AgCu7 (P4/mmm) was studied in DFT (LDA), where its D(E) averaged from about 0.2 eV below to about 0.2 eV above EF equals 0.296 states/eV per atom.
Ti2InC MAX phase (under biaxial strain of +1.2% in the (10-10) plane) was studied in DFT-HSE06, where its D(E) averaged from about 0.2 eV below to about 0.2 eV above EF equals 0.227 states/eV per atom.
Au4SnSb (P4/mmm, tetragonal) was studied in DFT-HSE06, where its D(E) averaged from about 0.2 eV below to about 0.2 eV above EF equals 0.262 states/eV per atom.
FeNi7 (Fm-3m, cubic) was studied in DFT-HSE06, where its D(E) averaged from about 0.2 eV below to about 0.2 eV above EF equals 0.354 states/eV per atom, its near-EF spin polarization equals -36.76 % and its highest spin moment of any atom equals 3.509 Bohr magnetons.
GaGe2Bi (I-42d) (on the lattice of GaGe2Sb) was studied in DFT-HSE06, where its D(E) averaged from about 0.2 eV below to about 0.2 eV above EF equals 0.022 states/eV per atom.
TiMo3Ga2C2 (P3m1, trigonal) was studied in DFT-PBEsol, where its D(E) averaged from about 0.2 eV below to about 0.2 eV above EF equals 0.447 states/eV per atom, its GH equals 114.6 GPa, its E_Hill equals 287.7 GPa, its C11 equals 326.6 GPa, its C12 equals 96.60 GPa and its C13 equals 151.9 GPa.
Within rev-vdW-DF2, Mn2Hg2SeTe3 (P3m1) (remark: not the ground state) is found to have a D(E) averaged from about 0.2 eV below to about 0.2 eV above EF of 0.161 states/eV per atom, a near-EF spin polarization of -41.20 % and a highest spin moment of any atom of 4.266 Bohr magnetons.
Within r2SCAN+rVV10, CaYCuSi (F-43m) is found to have a D(E) averaged from about 0.2 eV below to about 0.2 eV above EF of 0.395 states/eV per atom and a mean carrier speed at the Fermi energy of 4.732 10⁵ m/s.
Within HSEsol, Y3AgAl3Si2 (P-62m, hexagonal) (remark: doubtful) is found to have a D(E) averaged from about 0.2 eV below to about 0.2 eV above EF of 0.406 states/eV per atom.
Within MS-B86bl, YNi (Pm-3m) is found to have a D(E) averaged from about 0.2 eV below to about 0.2 eV above EF of 0.677 states/eV per atom, a mean carrier speed at the Fermi energy of 6.160 10⁵ m/s, an intraband plasma frequency ωp (isotropic average) of 6.030 eV and a ρ0λ averaged over transport directions of 8.487 10⁻¹⁶ Ω m².
B3AlP2Sb2 (P3m1, trigonal) was studied in DFT-HSE06, where its D(E) averaged from about 0.2 eV below to about 0.2 eV above EF equals 0.150 states/eV per atom.
Within DFT (LDA), MgPd2Ga (P63/mmc, hexagonal) is found to have a D(E) averaged from about 0.2 eV below to about 0.2 eV above EF of 0.413 states/eV per atom.
Ti3Ru (Immm) (-2% biaxial strain in the (001) plane) was studied in DFT-PBEsol, where its D(E) averaged from about 0.2 eV below to about 0.2 eV above EF equals 1.101 states/eV per atom, its mean carrier speed at the Fermi energy equals 2.804 10⁵ m/s, its strain energy equals 11.45 meV per atom and its mean in-plane stress σ∥ (positive = tensile) equals -6.171 GPa.
Mo2Si (I4/mmm, tetragonal) was studied in r2SCAN-L, where its D(E) averaged from about 0.2 eV below to about 0.2 eV above EF equals 0.705 states/eV per atom and its mean carrier speed at the Fermi energy equals 4.096 10⁵ m/s.
Hf2NiAl3 (R-3m, rhombohedral) was studied in LDA (VWN), where its D(E) averaged from about 0.2 eV below to about 0.2 eV above EF equals 0.906 states/eV per atom.
Within DFT-PBEsol, LaTiPt2Ge2 (P-3m1) is found to have a D(E) averaged from about 0.2 eV below to about 0.2 eV above EF of 0.639 states/eV per atom, a GH of 53.08 GPa, an E_Hill of 140.6 GPa, a C11 of 259.8 GPa, a C12 of 132.8 GPa and a C13 of 74.23 GPa.
In2B3N2Sb3 (Imm2, orthorhombic) was studied in DFT-HSE06 (remark: doubtful), where its D(E) averaged from about 0.2 eV below to about 0.2 eV above EF equals 0.214 states/eV per atom.
Within r2SCAN+rVV10, YRh2NiB (P4/mmm, tetragonal) is found to have a D(E) averaged from about 0.2 eV below to about 0.2 eV above EF of 0.059 states/eV per atom.
TiCd2 (P4/nmm, tetragonal) (at the lattice parameters of TiAg2) was studied in DFT (LDA), where its D(E) averaged from about 0.2 eV below to about 0.2 eV above EF equals 0.580 states/eV per atom.
Ba2IrO4 (I4/mmm, tetragonal) (+1% biaxial strain parallel to (110), zero out-of-plane strain) was studied in DFT (LDA), where its D(E) averaged from about 0.2 eV below to about 0.2 eV above EF equals 0.555 states/eV per atom.
Within r2SCAN+rVV10, Ti2Ru4AgAl3 (P4mm, tetragonal) is found to have a D(E) averaged from about 0.2 eV below to about 0.2 eV above EF of 0.381 states/eV per atom.
Hf3S2SeTe3 (R3, rhombohedral) (-3% biaxial strain parallel to (0001), zero out-of-plane strain) was studied in r2SCAN+rVV10, where its D(E) averaged from about 0.2 eV below to about 0.2 eV above EF equals 0.215 states/eV per atom.
Pt2Si (I4/mmm) (+5.4% shear strain between [110] and [001]) was studied in r2SCAN+SOC, where its D(E) averaged from about 0.2 eV below to about 0.2 eV above EF equals 0.255 states/eV per atom, its mean carrier speed at the Fermi energy equals 9.632 10⁵ m/s, its strain energy equals 8.849 meV per atom and its shear component of the stress tensor equals 3.497 GPa.
YRuZn2 (I4/mmm) was studied in DFT-r2SCAN, where its D(E) averaged from about 0.2 eV below to about 0.2 eV above EF equals 0.348 states/eV per atom, its mean carrier speed at the Fermi energy equals 6.455 10⁵ m/s, its intraband plasma frequency ωp (isotropic average) equals 4.928 eV, its in-plane Drude plasma frequency equals 5.243 eV, its bare c-axis plasma frequency ωp,c equals 4.229 eV and its ρ0λ averaged over transport directions equals 14.17 10⁻¹⁶ Ω m².